First-principles data

compound & symmetry & case & theory & remark & result \\
\hline
Ni7As2Te & I4/mmm & (100) surface, 5.7 Å film & DFT (r2SCAN) & - & density of states within about 0.2 eV of the Fermi energy 0.771 states/eV per atom \\
HfFeGe & P4/nmm & - & DFT (r2SCAN) & - & density of states within about 0.2 eV of the Fermi energy 0.488 states/eV per atom \\
trigonal NiAuIn2(11-20) surface & P-3m1, No. 164 & 6.2 Å thin film & HISS & doubtful & density of states within about 0.2 eV of the Fermi energy 0.367 states/eV per atom \\
NbAu2Zn3 & P4/mmm & - & DFT-PBEsol & - & density of states within about 0.2 eV of the Fermi energy 0.405 states/eV per atom \\
Fe6PdNi5 & Cmmm & (010) surface, 10.6 Å film & hybrid DFT (HSE06) & - & density of states within about 0.2 eV of the Fermi energy 0.256 states/eV per atom \\
monoclinic Au4Ag3Sn2(001) surface & C2/m, No. 12 & 17.1 Å thin film & hybrid DFT (HSE06) & - & density of states within about 0.2 eV of the Fermi energy 0.243 states/eV per atom \\
tetragonal V3Cr5(110) surface & P4/mmm, No. 123 & 10.1 Å thin film & hybrid DFT (HSE06) & - & density of states within about 0.2 eV of the Fermi energy 0.639 states/eV per atom \\
tetragonal Na2Fe2OSe2(100) surface & I4/mmm, No. 139 & 6.0 Å thin film & HSE12s & - & density of states within about 0.2 eV of the Fermi energy 0.099 states/eV per atom; spin polarization near the Fermi level 54.89 %; largest local magnetic moment (spin contribution) 3.489 μ_B \\
Ca2PtAs2 & - & (001) slab, thickness ≈ 10 Å, indices referred to the ordered cell, Bi substituted for the outermost As & DFT (LDA) & - & density of states within about 0.2 eV of the Fermi energy 0.480 states/eV per atom \\
tetragonal MnFe3PtNi3(110) surface & P4mm, No. 99 & 5.5 Å thin film & DFT (r2SCAN) & - & density of states within about 0.2 eV of the Fermi energy 0.772 states/eV per atom; spin polarization near the Fermi level -47.80 %; largest local magnetic moment (spin contribution) 4.146 μ_B \\
Ni5Ge & Cmmm & - & DFT-PBEsol & - & density of states within about 0.2 eV of the Fermi energy 1.268 states/eV per atom; spin polarization near the Fermi level -24.09 %; Hill shear modulus 82.81 GPa; isotropic Young's modulus in the Voigt–Reuss–Hill (VRH) scheme 220.9 GPa; largest local magnetic moment (spin contribution) 0.158 μ_B; ν (Hill average) 0.334 \\
tetragonal ScZr2Zn5(100) surface & I4/mmm, No. 139 & 4.4 Å thin film & DFT (LDA) & - & density of states within about 0.2 eV of the Fermi energy 0.967 states/eV per atom \\